First-principles data

| Formula | Space group | System | Theory | Remark | Result |
|---|---|---|---|---|---|
| K2AgHF2I2 | No. 20 | missing H atom | the study of a defect (r2SCAN+rVV10, against HSE06's band edges, with one trapped carrier's self-interaction removed) | - | defect formation enthalpy at mid-gap EF under the growth conditions most favourable to the defect -0.15 eV |
| YGeTe | No. 164 | - | r2SCAN+rVV10 | - | magnetic moment 0.00 μB/atom |
| MgZnAlO5B | No. 55 | - | DFT-PBEsol | - | calculated bandgap 3.95 eV |
| NiPt4Cu | P3m1 | - | DFT-r2SCAN | - | K0 236 GPa |
| Sc2Be4Zn3Mg3Na2Se14 | No. 6 | - | HSEsol | - | ΔEf -1.23 eV per atom |
| Al2CuPN4 (1 1 2) | No. 82 | - | DFT-r2SCAN | may be polar | surface energy 2.60 J/m^2 |
| Pb2Li2TeSe2 | No. 166 | - | HSE06 with spin-orbit coupling | - | offset of the lowest direct bandgap above the fundamental bandgap (HSE06 hybrid functional with spin–orbit interaction) 0.00 eV; Eg(HSE06) − Eg(HSE06+SOC) 0.69 eV |
| Te3SO12 | P-1 | - | r2SCAN+D4 | - | density 5.13 g/cm^3; E_hull (compound itself excluded from the hull) 28 meV atom⁻¹ |
| RaBa3SrO9 | No. 107 | - | DFT-r2SCAN | - | atomic volume 17.1 Å³/atom |
| orthorhombic CaKF3 | No. 62 | - | DFT-r2SCAN | - | magnetic moment 0.00 μB/atom |
| Ti2Ru4SnSi | I41/amd | - | r2SCAN+rVV10 | - | K0 249 GPa |
| BaTeSe2 | P-421m | - | r2SCAN+rVV10 | - | ΔEf -1.28 eV per atom |
| InKSe | No. 186 | - | r2SCAN+rVV10 | - | calculated bandgap 1.63 eV |
| Hf7BiSi7BO32 (1 0 0) | No. 25 | - | r2SCAN+rVV10 | may be polar | surface energy 1.32 J/m^2 |
| Al7ScP8 | No. 156 | - | r2SCAN+rVV10 | - | density 2.37 g/cm^3; E_hull (compound itself excluded from the hull) 106 meV atom⁻¹; cohesive energy 4.43 eV per atom |
| CuNdO3 | No. 12 | - | DFT-r2SCAN | - | density 6.33 g/cm^3; E_hull (compound itself excluded from the hull) -12 meV atom⁻¹ |
| NbAlPb2O6 | No. 225 | - | DFT-r2SCAN | - | ΔEf -2.35 eV per atom |
| RbZnSb | P63/mmc | - | r2SCAN+rVV10 | - | atomic volume 32.9 Å³/atom |
| MgLaNaTeO6 (1 1 -1) | No. 4 | - | DFT-r2SCAN | - | surface energy 1.16 J/m^2 |
| La2NS | No. 227 | - | DFT-r2SCAN | - | atomic volume 21.9 Å³/atom |
| Ru4GeSi3 | No. 146 | - | DD-r2SCANH with spin-orbit coupling | - | calculated bandgap 0.28 eV |
| Ga2InTlN4 | No. 121 | - | DFT-r2SCAN | - | magnetic moment 0.00 μB/atom |
| Sn6As4OS (2 0 -1) | No. 6 | - | DFT-r2SCAN | - | surface energy 0.26 J/m^2 |
| InTi7B12Sb | No. 156 | - | DFT-r2SCAN | - | area-weighted mean surface energy from the Wulff construction 0.41 J/m^2; Wulff area fraction of the main facet family 91 %; equilibrium crystal shape (ECS) flatness 19.54; crystal elongation from the Wulff construction 1; sphericity Ψ of the equilibrium particle shape 0.31 |
| Sn4Cu4Ti3 (1 0 2) | No. 111 | - | DFT-r2SCAN | may be polar | surface energy 1.49 J/m^2 |
| MoCr5Sc4O24 | No. 1 | - | r2SCAN+rVV10 | - | density 3.35 g/cm^3; E_hull (compound itself excluded from the hull) 38 meV atom⁻¹; cohesive energy 5.66 eV per atom |
| Ga6Se7 | No. 156 | - | r2SCAN+rVV10 | - | ΔEf -0.65 eV per atom |
| Cd4Ni (1 1 0) | No. 229 | without spin polarization | DFT-r2SCAN | - | workfunction 3.94 eV |
| HgCdHf2O6 | R3 | - | DFT-HSE06 | - | atomic volume 13.4 Å³/atom |
| Co21Cu6Al25Ge2 | Cmmm | - | DFT-r2SCAN | - | atomic volume 11.7 Å³/atom |
| CdSiTe3 | No. 136 | missing Te atom | the study of a defect in DD-RSH-CAM (with r2SCAN+rVV10's lattice and size correction) | - | EC − ED (DD-RSH-CAM) 2.03 eV; DD-RSH-CAM acceptor transition level of the defect relative to the valence band maximum 1.93 eV; DD-RSH-CAM depth of the deepest anion vacancy defect level, measured from the nearer of the VBM and CBM 0.25 eV |
| CsTi9AlSn2Sb4 | P-6m2 | - | r2SCAN+rVV10, with faces that a learned potential relaxed and DFT didn't | - | E_f (5 nm NP, from slabs relaxed by MLIP, not DFT) -0.211 eV per atom |